Computed values

AgSb3 (P4/mmm), on the lattice of AgIn3 | r²SCAN | bulk resistivity × MFP, basal plane: 7.040 10⁻¹⁶ Ω m² | ρλ figure of merit for c-axis transport: 10.38 10⁻¹⁶ Ω m²
ordered Mg2Si0.5Ge0.5 (R-3m, No. 166) | LDA | mean atomic volume: 20.5 Å3/atom
ordered Al0.5Ga0.5P0.375As0.5Sb0.125 (Pm, No. 6) | PBEsol | mean atomic volume: 22.5 Å3/atom
B7NP6 (I-4m2, No. 119) | r²SCAN | heat of formation: -0.39 eV/atom
TiCrRu5Ir (Amm2, No. 38) | revTPSS | calculated bandgap energy: 0.00 eV
Nb2Ru (P-3m1, No. 164) | MS0 | D(E) averaged from about 0.2 eV below to about 0.2 eV above E_F: 0.417 states/eV per atom
ordered W1.5Mo0.5Rh (Fmm2, No. 42) | PET-MAD-S 1.6 (machine-learned potential) | lowest optical phonon frequency at Γ (imaginary shown as negative): 93.75 cm^-1
zinc-blende manganese mononitride | HISS | D(E) averaged from about 0.2 eV below to about 0.2 eV above E_F: 0.165 states/eV per atom | mean Fermi speed: 1.839 10⁵ m/s
Ba2Bi2O5 (P21/c, No. 14) | MACE-MPA-0+D3(BJ) (machine-learned potential) (remark: without LO-TO splitting) | highest-frequency Γ mode without LO–TO splitting: 570 cm^-1
PtPb2 (Fm-3m, No. 225) | LDA+SOC | incompressibility: 92 GPa
AuPb (P21/m) | r²SCAN | mean atomic volume: 24.3 Å3/atom
PbHg4Se5 (Imm2) | r2SCAN+rVV10 (remark: doubtful: it includes the strain energy of another functional's geometry) | heat of formation: -0.24 eV/atom